[r2SCAN+rVV10] Immm CsO(010) on I4/m CsAgO(110): work of separation (WoS) = 0.33 J/m², minimum interfacial distance = 2.71 angstrom, dipole potential step across the interface = 0.54 eV
[r2SCAN+rVV10] tetragonal Na2HgO2(001) on rhombohedral NaTmS2(0001): work of separation (WoS) = 0.58 J/m², minimum interfacial distance = 2.16 angstrom, dipole potential step across the interface = 0.40 eV
[r2SCAN+rVV10] P42/mnm MgF2(100) on I41/amd Mo2N(001) (remark: this method missed its lab check): out-of-plane static dielectric constant of the film material (bulk value) = 5.29, clamped-ion bulk permittivity of the film material in the film thickness direction = 1.96
[HSE06 + SOC] interface of InxGa1−xAs (x = 0.3125) with gallium arsenide (substrate: GaAs(001)): conduction band discontinuity ΔEc (positive if higher in the second layer) = 0.288 eV, valence band discontinuity ΔEv (positive if higher in the first layer) = 0.138 eV, calculated band gap of the first layer = 0.878 eV, calculated band gap of the second layer = 1.304 eV